## MgAl2 (I41/amd)
RPBE + Boltzmann transport results
remark: the same calculation in r2SCAN missed its lab check
a-axis phonon-limited resistivity at 673 K: 15.1 μΩ·cm
ρc(673 K), phonon-limited: 17.2 μΩ·cm
direction-averaged phonon-limited resistivity at 673 K: 15.7 μΩ·cm

## Cu2Sb (P4/nmm)
r2SCAN + Boltzmann transport results
remark: this method missed its lab check
a-axis phonon-limited resistivity at 673 K: 20.5 μΩ·cm
ρc(673 K), phonon-limited: 26.1 μΩ·cm
direction-averaged phonon-limited resistivity at 673 K: 22.1 μΩ·cm

## RuSb (Pnma)
PBEsol + Boltzmann transport results
remark: the same calculation in r2SCAN missed its lab check; the mean free path is too short for Boltzmann transport to be reliable
a-axis phonon-limited resistivity at 673 K: 229 μΩ·cm
ρph along the b axis at 673 K: 71.3 μΩ·cm
ρc(673 K), phonon-limited: 159 μΩ·cm
direction-averaged phonon-limited resistivity at 673 K: 122 μΩ·cm

## D022 niobium trialuminide, Al3Ti-type structure
PBEsol + Boltzmann transport results
remark: the same calculation in r2SCAN missed its lab check
a-axis phonon-limited resistivity at 673 K: 61.6 μΩ·cm
ρc(673 K), phonon-limited: 37.4 μΩ·cm
direction-averaged phonon-limited resistivity at 673 K: 50.7 μΩ·cm

## SrNi2Ge (P63/mmc)
PBEsol + Boltzmann transport results
remark: the same calculation in r2SCAN missed its lab check
a-axis phonon-limited resistivity at 673 K: 18.6 μΩ·cm
ρc(673 K), phonon-limited: 235 μΩ·cm
direction-averaged phonon-limited resistivity at 673 K: 26.9 μΩ·cm

## C40 niobium disilicide
r2SCAN + Boltzmann transport results
remark: this method missed its lab check
a-axis phonon-limited resistivity at 673 K: 104 μΩ·cm
ρc(673 K), phonon-limited: 55.5 μΩ·cm
direction-averaged phonon-limited resistivity at 673 K: 80.6 μΩ·cm